Calculated properties

Crystal & Symmetry & Functional & Result \\
\hline
PbInBr3 & R3c & r2SCAN meta-GGA & electron density-of-states effective mass 3.155 mₑ; lightest principal electron mass 0.822 mₑ; heaviest principal electron mass 1.259 mₑ; energy separation to the next conduction band at the CBM 0.13 eV; valence-band DOS effective mass 2.512 mₑ; m$_{h}$* along the lightest direction 1.669 mₑ \\
PbSnS3 & Pnma & r2SCAN+rVV10 & electron density-of-states effective mass 1.60 mₑ; lightest principal electron mass 0.35 mₑ; heaviest principal electron mass 5.39 mₑ; energy separation to the next conduction band at the CBM 0.02 eV; valence-band DOS effective mass 1.40 mₑ; m$_{h}$* along the lightest direction 0.44 mₑ \\
Lu$_{3}$InGe$_{4}$O$_{14}$ & R$\bar{3}$m, #166 & r2SCAN meta-GGA & electron density-of-states effective mass 0.33 mₑ; lightest principal electron mass 0.33 mₑ; heaviest principal electron mass 0.35 mₑ; energy separation to the next conduction band at the CBM 1.60 eV; valence-band DOS effective mass 6.90 mₑ; m$_{h}$* along the lightest direction 1.79 mₑ \\
Li$_{3}$CuS$_{2}$ & Ibam, #72 & r2SCAN+rVV10 & electron density-of-states effective mass 0.50 mₑ; lightest principal electron mass 0.36 mₑ; heaviest principal electron mass 0.40 mₑ; energy separation to the next conduction band at the CBM 1.06 eV; valence-band DOS effective mass 1.08 mₑ; m$_{h}$* along the lightest direction 0.53 mₑ \\
AgIn$_{2}$SbBr$_{6}$ & Fm$\bar{3}$m, #225 & r2SCAN+rVV10 & electron density-of-states effective mass 0.74 mₑ; lightest principal electron mass 0.29 mₑ; heaviest principal electron mass 0.29 mₑ; energy separation to the next conduction band at the CBM 1.09 eV; valence-band DOS effective mass 0.96 mₑ; m$_{h}$* along the lightest direction 0.38 mₑ \\
Tl$_{4}$I$_{3}$Br & Im$\bar{3}$m, #229 & r2SCAN+rVV10 & electron density-of-states effective mass 0.86 mₑ; lightest principal electron mass 0.36 mₑ; heaviest principal electron mass 0.36 mₑ; energy separation to the next conduction band at the CBM 0.00 eV; valence-band DOS effective mass 1.46 mₑ; m$_{h}$* along the lightest direction 0.59 mₑ \\
Tl2SnCl6 & Fm-3m & r2SCAN+rVV10 & electron density-of-states effective mass 0.44 mₑ; lightest principal electron mass 0.45 mₑ; heaviest principal electron mass 0.45 mₑ; energy separation to the next conduction band at the CBM 4.34 eV; valence-band DOS effective mass 5.67 mₑ; m$_{h}$* along the lightest direction 1.53 mₑ \\
KTl$_{4}$Se$_{2}$I & I4/mcm, #140 & r2SCAN+rVV10 & electron density-of-states effective mass 0.14 mₑ; lightest principal electron mass 0.09 mₑ; heaviest principal electron mass 0.19 mₑ; energy separation to the next conduction band at the CBM 0.64 eV; valence-band DOS effective mass 0.31 mₑ; m$_{h}$* along the lightest direction 0.13 mₑ \\
ZrCl$_{2}$ & P6$_{3}$/mmc, #194 & r2SCAN+D4 & electron density-of-states effective mass 2.74 mₑ; minimum CB to CB+1 separation ΔE$_{min}$ around the CBM 0.21 eV; lightest principal electron mass 0.81 mₑ; heaviest principal electron mass 0.97 mₑ; energy separation to the next conduction band at the CBM 0.44 eV; valence-band DOS effective mass 1.97 mₑ \\
MnBr$_{2}$ & I$\bar{4}$2d, #122 & r2SCAN+U & electron density-of-states effective mass 0.52 mₑ; minimum CB to CB+1 separation ΔE$_{min}$ around the CBM 0.27 eV; lightest principal electron mass 0.55 mₑ; heaviest principal electron mass 0.58 mₑ; energy separation to the next conduction band at the CBM 0.37 eV; valence-band DOS effective mass 6.02 mₑ \\
TlBO$_{3}$ & R$\bar{3}$c, #167 & r2SCAN meta-GGA & electron density-of-states effective mass 0.37 mₑ; lightest principal electron mass 0.29 mₑ; heaviest principal electron mass 0.61 mₑ; energy separation to the next conduction band at the CBM 3.44 eV; valence-band DOS effective mass 4.25 mₑ; m$_{h}$* along the lightest direction 1.26 mₑ \\
Cs2HfI6 & Fm-3m & r2SCAN+rVV10 & electron density-of-states effective mass 5.04 mₑ; lightest principal electron mass 1.22 mₑ; heaviest principal electron mass 1.22 mₑ; energy separation to the next conduction band at the CBM 0.63 eV; valence-band DOS effective mass 4.37 mₑ; m$_{h}$* along the lightest direction 1.11 mₑ \\
thenardite-type Cd$_{2}$SiO$_{4}$ & - & r2SCAN meta-GGA & electron density-of-states effective mass 0.32 mₑ; lightest principal electron mass 0.29 mₑ; heaviest principal electron mass 0.35 mₑ; energy separation to the next conduction band at the CBM 3.69 eV; valence-band DOS effective mass 4.68 mₑ; m$_{h}$* along the lightest direction 2.86 mₑ \\
Li$_{2}$HfI$_{6}$ & R$\bar{3}$, #148 & r2SCAN+rVV10 & electron density-of-states effective mass 4.98 mₑ; lightest principal electron mass 1.55 mₑ; heaviest principal electron mass 8.40 mₑ; energy separation to the next conduction band at the CBM 0.19 eV; valence-band DOS effective mass 1.76 mₑ; m$_{h}$* along the lightest direction 0.57 mₑ \\
SrIn$_{2}$P$_{2}$ & R$\bar{3}$m, #166 & r2SCAN meta-GGA & electron density-of-states effective mass 0.11 mₑ; lightest principal electron mass 0.09 mₑ; heaviest principal electron mass 0.13 mₑ; energy separation to the next conduction band at the CBM 1.05 eV; valence-band DOS effective mass 0.29 mₑ; m$_{h}$* along the lightest direction 0.08 mₑ \\
Zn$_{7}$O$_{6}$Cl$_{2}$ & P$\bar{4}$m2, #115 & r2SCAN+rVV10 & electron density-of-states effective mass 0.32 mₑ; lightest principal electron mass 0.28 mₑ; heaviest principal electron mass 0.52 mₑ; energy separation to the next conduction band at the CBM 1.06 eV; valence-band DOS effective mass 6.52 mₑ; m$_{h}$* along the lightest direction 1.10 mₑ \\
GeCl2 & P41212 & r2SCAN meta-GGA & electron density-of-states effective mass 1.77 mₑ; lightest principal electron mass 0.55 mₑ; heaviest principal electron mass 2.05 mₑ; energy separation to the next conduction band at the CBM 0.00 eV; valence-band DOS effective mass 1.78 mₑ; m$_{h}$* along the lightest direction 0.42 mₑ \\
Ba$_{4}$HfSn$_{3}$O$_{12}$ & Im$\bar{3}$m, #229 & r2SCAN meta-GGA & electron density-of-states effective mass 0.31 mₑ; lightest principal electron mass 0.32 mₑ; heaviest principal electron mass 0.32 mₑ; energy separation to the next conduction band at the CBM 2.35 eV; valence-band DOS effective mass 6.52 mₑ; m$_{h}$* along the lightest direction 2.01 mₑ \\
ZnTiN$_{2}$ & I$\bar{4}$2d, #122 & r2SCAN meta-GGA & electron density-of-states effective mass 0.74 mₑ; lightest principal electron mass 0.71 mₑ; heaviest principal electron mass 0.86 mₑ; energy separation to the next conduction band at the CBM 1.47 eV; valence-band DOS effective mass 2.74 mₑ; m$_{h}$* along the lightest direction 1.00 mₑ \\
Ca$_{2}$RuH$_{6}$ & Fm$\bar{3}$m, #225 & r2SCAN meta-GGA & electron density-of-states effective mass 1.46 mₑ; lightest principal electron mass 0.72 mₑ; heaviest principal electron mass 0.72 mₑ; energy separation to the next conduction band at the CBM 1.35 eV; valence-band DOS effective mass 36.91 mₑ; m$_{h}$* along the lightest direction 12.13 mₑ \\
Rb2PbHgBr6 & Fm-3m & r2SCAN+rVV10 & electron density-of-states effective mass 0.58 mₑ; lightest principal electron mass 0.23 mₑ; heaviest principal electron mass 0.23 mₑ; energy separation to the next conduction band at the CBM 3.89 eV; valence-band DOS effective mass 1.38 mₑ; m$_{h}$* along the lightest direction 0.44 mₑ \\
CdI2-type GeI2 & P-3m1 & r2SCAN+D4 & electron density-of-states effective mass 0.45 mₑ; minimum CB to CB+1 separation ΔE$_{min}$ around the CBM 0.40 eV; lightest principal electron mass 0.25 mₑ; heaviest principal electron mass 1.77 mₑ; energy separation to the next conduction band at the CBM 0.46 eV; valence-band DOS effective mass 5.39 mₑ \\
Lu$_{3}$GaO$_{6}$ & R$\bar{3}$, #148 & r2SCAN meta-GGA & electron density-of-states effective mass 0.41 mₑ; lightest principal electron mass 0.40 mₑ; heaviest principal electron mass 0.48 mₑ; energy separation to the next conduction band at the CBM 1.22 eV; valence-band DOS effective mass 6.91 mₑ; m$_{h}$* along the lightest direction 2.49 mₑ \\
Ga$_{3}$Te$_{4}$Cl & P2$_{1}$/m, #11 & r2SCAN+rVV10 & electron density-of-states effective mass 0.22 mₑ; lightest principal electron mass 0.12 mₑ; heaviest principal electron mass 1.05 mₑ; energy separation to the next conduction band at the CBM 0.38 eV; valence-band DOS effective mass 1.58 mₑ; m$_{h}$* along the lightest direction 0.22 mₑ \\